Hf2Au (I4/mmm) (+2.4% biaxial strain in the (001) plane) was studied in DFT-PBEsol, where its ε⊥ (normal to the (001) plane) equals -3.262 %.